Calculated properties

With r²SCAN, we obtain for HfMoN2 (P-3m1) (-0.8% isotropic strain within the (11-20) plane) a cell volume per atom of 11 Å³/atom.